| Compound | Symmetry | Case | Method | Remark | Result |
|---|---|---|---|---|---|
| PtMgLa3 | C2/m, #12 | - | r2SCAN | - | Vzz(Pt) 16.0 ×10²¹ V/m²; electric field gradient asymmetry η at the platinum nucleus 0.12 |
| marcasite-type iron diselenide | - | Br replacing Se | HSE06 | - | trap level Et − Ev (1+/0) 0.68 eV; trap depth Ec − Et (1+/0) 0.92 eV; trap level Et − Ev (0/1-) 1.53 eV; trap depth Ec − Et (0/1-) 0.06 eV |
| CeK3Sb2Te6 | C2/m, #12 | - | r2SCAN+rVV10 | - | number of electrons in occupied 3p states per K atom 6.0; normalized first moment of the occupied K 3p projected density of states about the VBM -14.49 eV; number of electrons in occupied 5d states per Ce atom 1.8; number of electrons in occupied 4f states per Ce atom 1.2; normalized first moment of the occupied Ce 4f projected density of states about the VBM -0.14 eV; number of electrons in occupied 5s states per Sb atom 2.0 |
| OsPbBaO6 | P312, #149 | - | r2SCAN shifted to the HSE06 gap + spin-orbit coupling | - | absorption coefficient at 589 nm from direct transitions 59 per μm |
| Tl4Ce3InSe8 | R-3m | - | r2SCAN+rVV10 | - | number of electrons in occupied 4f states per Ce atom 1.2; Ce 4f-band center vs. EF (occupied states) -0.28 eV |
| MoPa2CaO8 | Cmmm, #65 | - | r2SCAN + spin-orbit coupling | - | magnetocrystalline anisotropy energy per unit volume 1.04 MJ/m³; magnetic anisotropy ΔE 1.1 meV per magnetic atom |
| 2H-YCuO2 | P63/mmc | holes | HSE06 + spin-orbit coupling | - | Seebeck coefficient (1e+18 cm⁻³ doping, 900 K) 860 uV/K; Seebeck coefficient (1e+19 cm⁻³ doping, 900 K) 661 uV/K; Seebeck coefficient (1e+20 cm⁻³ doping, 900 K) 463 uV/K; Seebeck coefficient (1e+21 cm⁻³ doping, 900 K) 264 uV/K |
| CaAgCuF6 | P-31c | - | r2SCAN shifted to the HSE06 gap | - | limiting efficiency of a 0.5-micrometre-thick solar cell based on the direct absorption spectrum 28.5 % |
| InF | P63/m | - | r2SCAN+rVV10 shifted to the HSE06 gap | - | absorption coefficient at 589 nm from direct transitions 32 per μm |
| FeAgO4 | P-1, #2 | - | r2SCAN+U | - | elastic modulus c24 37.5 GPa; elastic modulus c25 1.8 GPa; elastic modulus c26 12.5 GPa; elastic modulus c34 40.4 GPa; elastic modulus c35 -30.2 GPa; elastic modulus c36 -8.5 GPa |
| TaTlS3 | Pnma, #62 | Ta vacancy | HSE06 | - | trap level Et − Ev (1+/1-) 0.52 eV; trap depth Ec − Et (1+/1-) 0.57 eV |
| TiBa2OF6 | Cc, #9 | - | r2SCAN | - | hole–LO-phonon Fröhlich coupling αh 13.5 |
| Hg2BaBr6 | C2/c, #15 | - | r2SCAN+rVV10 | - | abs(CQ) for Hg 335 MHz; highest NQR transition frequency for Hg 176 MHz |
| a-SiN1.333 | - | C replacing N, mean across sites | HSE06 | this method failed its lab check in oxides; a learned potential made the glass | trap level Et − Ev (2+/1+) 0.10 eV |
| Ir4ScGe2 | P42/mnm, #136 | - | r2SCAN | - | abs(CQ) for Ir 271 MHz; highest NQR transition frequency for Ir 140 MHz |
| Mo4La3O16F | P-1, #2 | Nb replacing Mo, Wyckoff 2i, x = 0.31, y = 0.09, z = 0.01, growth conditions giving the defect its lowest formation energy | r2SCAN with HSE06 band edges | further charges may be stable | formation energy (charge 0, Fermi level at VBM) 2.40 eV; formation energy (charge -1, Fermi level at VBM) 3.66 eV |
| In7Au2Ba3 | R-3m, #166 | - | r2SCAN | - | Vzz(Au) -11.5 ×10²¹ V/m²; electric field gradient asymmetry η at the gold nucleus 0.00; abs(CQ) for Au 152 MHz; highest NQR transition frequency for Au 76.2 MHz |
| CuAlSe2 (101)/ZnGeP2 (101) interface, coincidence cell 2 | - | - | r2SCAN+rVV10 with dielectric-dependent hybrid r2SCAN band edges | this method missed its lab check | ΔEc (film relative to the substrate) 0.15 eV |
| Ca3Fe2N4 | Imm2 | - | r2SCAN + spin-orbit coupling | - | magnetocrystalline anisotropy energy per unit volume 0.12 MJ/m³; magnetic anisotropy ΔE 0.054 meV per magnetic atom |
| Hf3Fe2Ag | P4/mmm | - | r2SCAN + spin-orbit coupling | - | μ_orb of Fe (spins ∥ a) 0.028 μB |
| Ag2VO6As | P-1, #2 | O vacancy, Wyckoff 2i, x = 0.4, y = 0.62, z = 0.31, growth conditions giving the defect its lowest formation energy | r2SCAN with HSE06 band edges | further charges may be stable | formation energy (charge +2, Fermi level at VBM) -1.36 eV; formation energy (charge 0, Fermi level at VBM) 0.70 eV |
| PbRb2O3 | Pnma, #62 | Cl replacing O, 4c site (0.34, 0.25, 0.39), most favorable growth conditions for this defect | r2SCAN with HSE06 band edges | further charges may be stable | defect formation enthalpy with the Fermi energy at midgap 0.98 eV |
| Zn5Se4S | P3m1, #156 | electrons as charge carriers | r2SCAN + spin-orbit coupling | - | maximum PF/τ at room temperature 1.5 ×10¹⁰ W/(m K² s); maximum PF/τ at 600 K 3.5 ×10¹⁰ W/(m K² s); maximum PF/τ at 900 K 5.9 ×10¹⁰ W/(m K² s) |
| Cu2AgSbSe4 | I-42m, #121 | electrons as charge carriers | HSE06 + spin-orbit coupling | - | Seebeck coefficient (1e+18 cm⁻³ doping, 900 K) -117 uV/K; Seebeck coefficient (1e+19 cm⁻³ doping, 900 K) -204 uV/K; Seebeck coefficient (1e+20 cm⁻³ doping, 900 K) -162 uV/K |